DFT results

| compound | space group | case | method | remark | average nearest-neighbor outward relaxation at the defect site [Å] |
|---|---|---|---|---|---|
| Ag2Cu3Al2 | R3m | neutral Al vacancy (next to 6 Al and 6 Cu), 28-atom cell | r2SCAN | doubtful: the cell, or its vacuum, may be too small for this result | -0.001 |